{"formula": "C₃H₃N₇S₃", "sg": "P1̄", "case": "at 4.5 GPa", "xc": "rVV10", "remark": "doubtful: the gap is so narrow that the bands may be inverted", "average electron effective mass [m0]": 0.79}
{"formula": "Cu₂SO₃", "sg": "P2₁/c", "xc": "r2SCAN", "average electron effective mass [m0]": 1.90}
{"formula": "Sn₂BiNbO₆", "sg": "R3", "case": "+4.5% uniaxial strain along [11-20]", "xc": "r2SCAN+rVV10", "remark": "doubtful", "average electron effective mass [m0]": 1.05}
{"formula": "TiBr₂I₂", "sg": "Cmmm", "case": "+5.4% shear strain between [001] and [100]", "xc": "r2SCAN+D3(BJ)", "remark": "doubtful", "average electron effective mass [m0]": 0.59}
{"formula": "trirutile-type MgTa₂O₆", "xc": "SCAN+rVV10", "average electron effective mass [m0]": 1.51}
{"formula": "C50H48N6S2", "sg": "P-1", "xc": "HSE06+D3(BJ)", "remark": "doubtful", "average electron effective mass [m0]": 1.99}
{"formula": "Cd2Zn3Se5", "sg": "I-4m2", "xc": "r2SCAN+D3(BJ)", "average electron effective mass [m0]": 0.11}
{"formula": "SnSiO₄", "sg": "F4̄3m", "xc": "TASK", "average electron effective mass [m0]": 0.57}
{"formula": "MgZn₇Se₈", "sg": "I4̄2m", "xc": "r2SCAN", "average electron effective mass [m0]": 0.14}
{"formula": "CsSb", "sg": "P2₁/c", "xc": "r2SCAN", "average electron effective mass [m0]": 0.47}
{"formula": "SiSn", "sg": "I4̄", "case": "+1.6% biaxial strain in the (001) plane", "xc": "PBEsol", "remark": "doubtful", "average electron effective mass [m0]": 0.12}
{"formula": "SrPbSnO₄", "sg": "Cmcm", "xc": "r2SCAN", "remark": "doubtful", "average electron effective mass [m0]": 0.51}
{"formula": "Sr₂PbS₃", "sg": "Immm", "xc": "WC", "average electron effective mass [m0]": 0.23}
{"formula": "Ga₆AlPSb₆", "sg": "Imm2", "xc": "HSE06", "average electron effective mass [m0]": 0.06}
{"formula": "C6H2F4O2", "sg": "P21/c", "xc": "GLLB-SC", "average electron effective mass [m0]": 0.75}
{"formula": "Mg₂CdPbSeTe₃", "sg": "Pm", "xc": "rSCAN", "average electron effective mass [m0]": 0.27}
{"formula": "Sn3SiO8", "sg": "I-42m", "xc": "PBEsol", "average electron effective mass [m0]": 0.17}
{"formula": "MgIn₂SiN₄", "sg": "I4̄2m", "case": "+2.4% biaxial strain in the (001) plane", "xc": "PBEsol", "average electron effective mass [m0]": 0.18}
{"formula": "InSc₂Al₄N₇", "sg": "R3m", "xc": "r2SCAN", "average electron effective mass [m0]": 0.42}
{"formula": "HfZrSeS₅", "sg": "Pm", "xc": "optPBE-vdW", "remark": "doubtful", "average electron effective mass [m0]": 0.42}
{"formula": "Na3P", "sg": "Pm-3m", "xc": "TASK", "average electron effective mass [m0]": 0.35}
{"formula": "C₄H₇I₂NS₂", "sg": "Cc", "xc": "r2SCAN", "remark": "doubtful", "average electron effective mass [m0]": 8.89}
{"formula": "SrHgGeSe₄", "sg": "Ama2", "xc": "r2SCAN", "average electron effective mass [m0]": 0.47}
{"formula": "LiRhSi₂O₆", "sg": "R3", "xc": "SOGGA", "average electron effective mass [m0]": 2.19}